DFT results

Ga2AgPt2 [P4/mbm], (101) facet, thickness t = 10.5 Å | HISS | density of states within about 0.2 eV of the Fermi level: 0.264 states/eV per atom
BiZr2O2 [I4/mmm], (101) facet, thickness t = 10.6 Å | rMS-RPBEl | density of states within about 0.2 eV of the Fermi level: 0.363 states/eV per atom
Pt2Cu [P63/mmc], (0001) surface, 13.2 Å film | r2SCAN (remark: doubtful) | density of states within about 0.2 eV of the Fermi level: 0.939 states/eV per atom
CuHf6As2 [P-62m], (10-10) facet, thickness t = 19.0 Å | PBEsol | density of states within about 0.2 eV of the Fermi level: 0.821 states/eV per atom
Hf2ScSi2 [P4/mbm], (100) facet, thickness t = 14.0 Å | HSE03+SOC | density of states within about 0.2 eV of the Fermi level: 0.778 states/eV per atom
Au6Pd2Ta [C2/m], (001) facet, thickness t = 12.2 Å | PBEsol (remark: doubtful) | density of states within about 0.2 eV of the Fermi level: 0.596 states/eV per atom
Hg2Ba [Imma], (110) facet, thickness t = 6.5 Å | r2SCAN | density of states within about 0.2 eV of the Fermi level: 0.868 states/eV per atom
NiYGe2 [Cmcm], (100) facet, thickness t = 10.1 Å | LDA | density of states within about 0.2 eV of the Fermi level: 0.595 states/eV per atom